- adsorbate-free Ni(111) surface, ordered monolayer of the phosphonic acid C12H27O3P (R-PO(OH)2 → RPO3H* + ½ H2, R = dodecyl), 1-molecule cell, 3.21 molecules/nm²: r2SCAN+rVV10 on rev-vdW-DF2 geometries (remark: not checked against measurements; uncertain by about 0.2 μB) change in the ferromagnetic slab's spin moment on coating 0.1 μB per molecule